DFT results

crystal; space group; case; functional; remark; result
a free-standing (-101) film of 8 cation layers cut from monoclinic (P21/c) Hf0.5Zr0.5O2; -; Hf and Zr in alternate planes, with 3 × (O added as a peroxide) on each face per 35 Å² cell; r2SCAN+rVV10; not checked against measurements; "cation sublattice layer spacing L1–L2 (L1 at the surface, both faces averaged) 2.057 Å; cation sublattice layer spacing L2–L3 (L1 at the surface, both faces averaged) 1.988 Å; cation sublattice layer spacing L3–L4 (L1 at the surface, both faces averaged) 1.982 Å; cation sublattice layer spacing L4–L5 (L1 at the surface, both faces averaged) 1.979 Å"
the reaction CCN* → C2* + N* on Al-terminated Al3Ta(110); -; -; rev-vdW-DF2; this method missed its lab check; reaction barrier measured from the adsorbed reactant 1.42 eV
niobium (Nb); Im-3m, no. 229; Se at a substitutional site; RPBE + defect scattering theory; -; dilute-limit defect resistivity per at.% 5.51 μΩ cm per at.%
wurtzite ZnO; P63mc; vacancy of O next to a vacancy of Zn, charge +1, spin 1/2, about C1 symmetry; PBEsol on HSE06 geometries; -; "total spin population on the O atoms 0.86 electrons; total spin population on the Zn atoms 0.14 electrons"
interstitial N at the coincidence interface of Si-terminated NiSi2(111) with Si-terminated 3C-SiC(111); -; one solute atom per 1.13 nm², matched at 9:13 surface cells, rotated by 13.9°, SiC strained by 2.9% and 2.9%; r²SCAN; "this method missed its lab check; an idealized interface, with no sites tried inside the SiC; the conductor would break within itself first"; "Rice-Wang embrittlement energy per solute atom, signed negative for embrittlers and positive for cohesion enhancers, solute ending up on the NiSi2 fracture surface 0.95 eV; change in Griffith work of interfacial separation due to the solute, per unit area, solute on the NiSi2 free surface after cleavage 0.13 J/m2"
aluminum arsenide (AlAs); -; Hf atom occupying an Al lattice site, q = +1, without phonon-carrier scattering; r2SCAN + T-matrix and Boltzmann transport; "this method missed its lab check on dopants that give free carriers; the defect's scattering is probably a little low"; "defect density threshold for 10% suppression of κph at T = 300 K 1.5e+18 per cm³; defect density threshold for 50% suppression of κph at T = 300 K 2.5e+19 per cm³"
β-silicon nitride; -; B atom occupying a Si lattice site complexed with a B atom occupying a Si lattice site, charge -1, spin 1/2, about Cs symmetry, nucleus: N with 1 B at 1.60 Å and 2 Si at 1.73 Å, 2.7 Å from the atom with the most spin, mean of 2 alike; r2SCAN on HSE06 geometries; in a test radical the isotropic part was over 25% off the all-electron value; "¹⁴N Fermi contact hyperfine constant 3.10 MHz; nitrogen-14 anisotropic hyperfine parameter (A∥ − a)/2 1.11 MHz"
a-InGaZnO4 (cooling rate 3 K/ps); -; "O atom (neighbours Ga at 1.79 Å (which has 3 O), In at 2.11 Å (5 O), In at 2.29 Å (5 O); 2.33 Å from the defect) at an O vacancy holding one H (charge +1; as H on metal; the missing O was bonded to 2 In, 1 Ga and 1 Zn; nearest metals Ga at 1.6 Å, Zn at 2.0 Å, In at 2.2 Å, In at 2.6 Å and Zn at 3.3 Å)"; r2SCAN ΔSCF; "not checked against measurements; a learned potential made the glass; without the cell's charged background, about 0.2 eV higher per unit of positive charge"; O 1s BE shift vs. mean O BE of the defect-free film -0.05 eV
gas-phase ion-pair formation e⁻ + GaMe2(OEt) → GaMe(OEt)⁺ + CH3⁻ + e⁻; -; -; ωB97M-V//ωB97X-D3(BJ); not checked against measurements; minimum energy thermochemically required for the reaction at 0 K 9.55 eV
interstitial H near the interface of amorphous Al2O3 on β-Ga2O3(-201); -; 4.0 Å into the β-Ga2O3 from interface 2, bonded to 1 O at charge +1, bonded to 2 Ga at charge -1, Fermi level at the VBM of β-Ga2O3, against H2 molecules; HSE06; "one site in one model; not checked against measurements"; "formation energy, charge state +1 -3.26 eV; formation energy, charge state -1 5.46 eV"
amorphous SiO2 with 4.1 Si-CH3 per nm²; -; "F atom (in F2N; bonded to N; one of 2 alike) of reacted NF3 (split into CH3F2N (with CH3 from the slab, with no bond to the surface) and F (on Si)), coverage 0.69 per nm²"; r2SCAN ΔSCF on r2SCAN+rVV10 geometries; "not checked against measurements; one small patch, and a learned potential made the glass; other products may be lower"; "ΔEB(F 1s) relative to N-bonded F in NF3 gas -2.33 eV; initial-state part of BE(F 1s) − BE(1s of N-bonded F in NF3 gas) -1.26 eV; F 1s final-state shift (screening part only) vs. N-bonded F in NF3(g) -1.07 eV"
clean Si(001)-(2×1) surface; -; band of the scissor of AsH2 bonded to Si (one mode per cell) at the reacting site after the step AsH3(g) → AsH2* + H* (at the two atoms of one dimer (bare Si and bare Ge)), computational cell 2.4 nm² in area; rev-vdW-DF2; "not checked against measurements; the product may have lower forms"; out-of-plane IR intensity per cell 0.4 km/mol